Calculations on a Ca-for-La substitution (next to 4 Pd and 8 Si) in PdLa<sub>2</sub>Si<sub>3</sub> (space group Fmmm, #69) (1 in 8) with r²SCAN yield a substitution energy of 0.66 eV. Calculations on an As-for-P substitution (site 4 of 4) in RuSi<sub>4</sub>P<sub>4</sub> (space group P1, #1) (1 in 24) with PBEsol (remark: doubtful: the cell isn't fully relaxed) yield a substitution energy of 0.54 eV. With r²SCAN, we obtain for a Cu-for-Zn substitution in ZnCdO<sub>2</sub> (space group I-42d, #122) (1 in 8) (remark: doubtful: the run may have ended in a false, metastable or unconverged electronic or spin state) a substitution energy of 2.65 eV. With HSE06, we obtain for a N-for-Se substitution in Zn<sub>4</sub>Zr<sub>3</sub>Se (space group I4/mcm, #140) (1 in 4) a substitution energy of 0.60 eV. Calculations on a Ga-for-In substitution in InZr<sub>4</sub>N<sub>2</sub> (space group Cmcm, #63) (1 in 4) with r2SCAN+D3(BJ)-ATM (remark: doubtful: it includes the strain energy of another functional's geometry) yield a substitution energy of -0.87 eV. With SevenNet-0 (machine-learned potential), we obtain for a W-for-Ti substitution in Ti<sub>6</sub>N (space group C2/m, #12) (1 in 24) a substitution energy of 0.22 eV. With optB88-vdW, we obtain for a Cl-for-Se substitution (site 2 of 4) in BiSb<sub>3</sub>Se<sub>4</sub>Te<sub>2</sub> (space group Cm, #8) (1 in 12) (remark: doubtful: it includes the strain energy of another functional's geometry) a substitution energy of -0.43 eV. With PBEsol, we obtain for a P-for-N substitution (site 1 of 5) in MoW<sub>3</sub>TaN<sub>5</sub> (space group P3m1, #156) (1 in 20) a substitution energy of 1.39 eV. With SevenNet-l3i5 (machine-learned potential), we obtain for a Br-for-Se substitution (next to 3 Mg and 3 Pb) in PbMgSe<sub>2</sub> (space group C2/m, #12) (1 in 16) a substitution energy of -0.51 eV. With MS1, we obtain for a Pd-for-Ga substitution in α-GaAgO<sub>2</sub> (1 in 7) (remark: doubtful: it includes the strain energy of another functional's geometry) a substitution energy of 3.97 eV. Calculations on Pd substituting for Mg in wolframite-type MgMoO4 (space group P2/c) (1 in 4) with PBEsol yield a substitution energy of 6.12 eV. Calculations on a Zn-for-Cu substitution in Cu<sub>2</sub>BeSiTe<sub>4</sub> (space group I-42m, #121) (1 in 8) with r²SCAN yield a substitution energy of 0.15 eV. With PET-OMat-S (machine-learned potential), we obtain for a Co-for-Fe substitution (12-fold site) in GaFe<sub>5</sub>P (space group P4/mmm, #123) (1 in 20) a substitution energy of 0.11 eV. Calculations on Lu substituting for Ti in tetragonal PbTiO3 (space group P4mm) (1 in 8) with PET-OMat-S (machine-learned potential) yield a substitution energy of 0.11 eV. With rMS-RPBEl, we obtain for a Ga-for-Ge substitution (5-fold site) in Zn<sub>4</sub>CaGe<sub>3</sub> (space group P4/mmm, #123) (1 in 12) (remark: doubtful: it includes the strain energy of another functional's geometry) a substitution energy of -0.24 eV. With PBEsol, we obtain for C substituting for As (site 2 of 3) in In6N2PAs3 (space group P1) (1 in 6) a substitution energy of 2.88 eV. With PBEsol, we obtain for Ni substituting for Cu in AuCuGa2O4 (space group P-6m2) (1 in 4) a substitution energy of 0.77 eV. Calculations on a P-for-Se substitution (3-fold site) in CuBSe<sub>2</sub> (space group C2/m, #12) (1 in 16) with r²SCAN yield a substitution energy of 0.99 eV. With PBEsol+D3, we obtain for a Sr-for-K substitution in K<sub>2</sub>RbI<sub>3</sub> (space group Immm, #71) (1 in 10) (remark: doubtful: it includes the strain energy of another functional's geometry) a substitution energy of 1.13 eV. Calculations on a Bi-for-Sn substitution (site 2 of 3) in SnGeTe<sub>2</sub> (space group C2, #5) (1 in 9) with SG4 (remark: doubtful: it includes the strain energy of another functional's geometry) yield a substitution energy of 0.54 eV. With PBEsol, we obtain for Pb substituting for Si (site 8 of 10) in SnGeSi10 (space group Pmm2) (1 in 20) a substitution energy of 1.07 eV. With PBEsol, we obtain for a Ge-for-N substitution in Sc<sub>4</sub>N<sub>2</sub>Se<sub>3</sub> (space group C2/m, #12) (1 in 6) a substitution energy of 4.51 eV. With optB88-vdW, we obtain for an Y-for-Ba substitution in cubic NbBaO<sub>3</sub> (1 in 8) (remark: doubtful: it includes the strain energy of another functional's geometry) a substitution energy of 1.60 eV. Calculations on a Bi-for-P substitution (site 1 of 4) in black ZnP<sub>2</sub> (1 in 32) with r2SCAN+rVV10 (remark: doubtful: the cell isn't fully relaxed) yield a substitution energy of 1.93 eV. With r²SCAN, we obtain for Sn substituting for Pb (6-fold site) in PbS (space group P21/m) (1 in 16) a substitution energy of 0.37 eV. With PBEsol, we obtain for Sn substituting for Ga (10-fold site) in La3Ga3Al8 (space group Immm) (1 in 9) a substitution energy of 0.36 eV. With HSE06, we obtain for a Zn-for-Mn substitution in L12 Ni<sub>3</sub>Mn (space group Pm-3m, #221) (1 in 8) (remark: doubtful: it includes the strain energy of another functional's geometry) a substitution energy of 0.57 eV. With PET-OMat-S (machine-learned potential), we obtain for a Sn-for-vanadium substitution in B2 RuV (1 in 16) a substitution energy of 0.23 eV. Calculations on a Pb-for-Na substitution (8-fold site) in UNa<sub>2</sub>TeO<sub>7</sub> (space group Ama2, #40) (1 in 8) with PBEsol yield a substitution energy of 1.66 eV. Calculations on an Ir-for-Ti substitution in AlB2-type TiB<sub>2</sub> (space group P6/mmm, #191) (1 in 8) with r2SCAN+SOC yield a substitution energy of 4.85 eV. With PBEsol, we obtain for Hg substituting for Zn in Ba2ZnBi2 (space group C2/c) (1 in 6) a substitution energy of 0.08 eV. Calculations on a Pb-for-In substitution (11-fold site) in In<sub>3</sub>Ag<sub>3</sub>Ni<sub>4</sub> (space group P-3m1, #164) (1 in 9) with PET-OMAD-S (machine-learned potential) yield a substitution energy of 0.40 eV.